First-principles data

Sc6ZnP2 in P-62m, no. 189 by r²SCAN -> PDOS(EF) of scandium 3d orbitals per eV per atom of Sc 0.58, PDOS(EF) of zinc 3d orbitals per eV per atom of Zn 0.022, PDOS(EF) of phosphorus 3p orbitals per eV per atom of P 0.072
SrRh2Bi2 in P21/m, no. 11 by r²SCAN -> interband imaginary permittivity ε″ at 0.5 eV 65, interband imaginary permittivity ε″ at 0.75 eV 48, interband imaginary permittivity ε″ at 1 eV 33, interband imaginary permittivity ε″ at 1.25 eV 25, interband imaginary permittivity ε″ at 1.5 eV 16, interband imaginary permittivity ε″ at 2 eV 12